Simulation summary

AuAgBaGe2 (I-4m2, #119) was studied in DFT (r2SCAN) (remark: metallic, and in good metals electrons carry most of the heat), where its electronic thermal conductivity from the Wiedemann–Franz law at 300 K equals 35 W/m-K, its bulk/shear modulus ratio equals 1.99, its compressional wave velocity equals 3.67 km s⁻¹, its S-wave velocity VS equals 2.02 km s⁻¹, its Debye sound velocity vD equals 2.25 km s⁻¹, its characteristic Debye temperature Θ equals 236 K and its lower limit of lattice thermal conductivity equals 0.53 W/m-K.

LaPdGe2Si (I4mm) was studied in DFT (r2SCAN) (remark: metallic, and in good metals electrons carry most of the heat), where its electronic thermal conductivity from the Wiedemann–Franz law at 300 K equals 42 W/m-K, its bulk/shear modulus ratio equals 2.22, its compressional wave velocity equals 4.80 km s⁻¹, its S-wave velocity VS equals 2.55 km s⁻¹, its Debye sound velocity vD equals 2.85 km s⁻¹, its characteristic Debye temperature Θ equals 314 K and its lower limit of lattice thermal conductivity equals 0.76 W/m-K.